Simulation summary

Within optB88-vdW, Heusler MgNi2In (Fm-3m) is found to have a total density of states (TDOS) at E_F of 0.586 states/eV per atom and an average Fermi velocity of 6.020 10⁵ m/s.
Within DFT-r2SCAN, Ti2CN (P4/mmm) (+1% uniaxial strain along [100]) is found to have a total density of states (TDOS) at E_F of 0.307 states/eV per atom, an average Fermi velocity of 6.238 10⁵ m/s, a strain-induced change in total energy of 1.530 meV atom⁻¹ and a longitudinal stress in uniaxial tension (+) or compression (−) of 4.947 GPa.
Within DFT-PBE, Sr2SnPbO6 (P4/mmm) is found to have a total density of states (TDOS) at E_F of 0.044 states/eV per atom.
ErVC2 (R-3m) (on the lattice of ErNbC2) was studied in DFT-r2SCAN (remark: doubtful: the cell isn't fully relaxed), where its total density of states (TDOS) at E_F equals 1.724 states/eV per atom, its average Fermi velocity equals 1.003 10⁵ m/s, its spin polarization P close to the Fermi level equals -90.38 % and its largest on-site spin moment equals 2.906 Bohr magnetons.
Bi2Te3-type In2Te3 (R-3m) (on the lattice of Sb2Te3) was studied in revPBE, where its total density of states (TDOS) at E_F equals 0.277 states/eV per atom.
VMoSe3S (P3m1) was studied in r2SCAN+rVV10, where its total density of states (TDOS) at E_F equals 0.076 states/eV per atom, its spin polarization P close to the Fermi level equals -44.94 % and its largest on-site spin moment equals 1.060 Bohr magnetons.
ZrN (Fm-3m) (at 9 GPa) was studied in revPBE, where its total density of states (TDOS) at E_F equals 0.338 states/eV per atom and its average Fermi velocity equals 10.11 10⁵ m/s.
Pb2BiVO6 (P4/mmm) (at 3 GPa) was studied in rev-vdW-DF2 (remark: not the ground state; doubtful), where its total density of states (TDOS) at E_F equals 0.143 states/eV per atom.
CuZnAlBi2 (Pmmm) was studied in DFT-PBE, where its total density of states (TDOS) at E_F equals 0.457 states/eV per atom.
Within DFT (LDA), Ge2InGaTe5 (P3m1) is found to have a total density of states (TDOS) at E_F of 0.393 states/eV per atom.
Within DFT-PBEsol, CoPd3Si4 (Pm) is found to have a total density of states (TDOS) at E_F of 0.250 states/eV per atom.
Within DFT-PBEsol, TiCoCu2 (P4mm) (+0.5% biaxial strain in the (001) plane) is found to have a total density of states (TDOS) at E_F of 0.470 states/eV per atom, an average Fermi velocity of 3.410 10⁵ m/s, a strain-induced change in total energy of 0.464 meV atom⁻¹ and a mean in-plane stress σ_∥ (positive = tensile) of 1.484 GPa.
Within PW91, LaAgO2 (P-6m2) (-4.5% biaxial strain in the (0001) plane, other dimensions held) is found to have a total density of states (TDOS) at E_F of 0.037 states/eV per atom.
Within DFT-r2SCAN, an ultrathin sheet of WMoTe4 (-2% uniaxial strain along a shortest lattice vector) is found to have a total density of states (TDOS) at E_F of 0.181 states/eV per atom, a strain-induced change in total energy of 3.812 meV atom⁻¹ and a uniaxial stress (tension positive) of -1.619 N/m.
Within DFT-r2SCAN, Fe4GeSi3 (R3) (+3% biaxial strain in the (0001) plane) is found to have a total density of states (TDOS) at E_F of 0.766 states/eV per atom, a spin polarization P close to the Fermi level of -48.68 % and a largest on-site spin moment of 1.547 Bohr magnetons.
Within DFT-PBEsol, TiS2 (Fm-3m) (at 4 GPa) is found to have a total density of states (TDOS) at E_F of 1.184 states/eV per atom, an average Fermi velocity of 2.404 10⁵ m/s and a relative enthalpy ΔH vs. the P42/nmc polymorph of 74.64 meV atom⁻¹.